FeV3O8 in Cm by r²SCAN+U -> maximum integrated spin magnetization within an atomic sphere 3.88 Bohr magnetons
NaRhF5 in C2/c by r²SCAN -> maximum integrated spin magnetization within an atomic sphere 0.56 Bohr magnetons, splitting between spin-up and spin-down bands averaged over the top 1 eV of filled states 0.019 eV, average spin splitting within 1 eV above the conduction band minimum 0.024 eV, altermagnetic stabilisation energy, min E_other − min EAM -0.2 meV per magnetic atom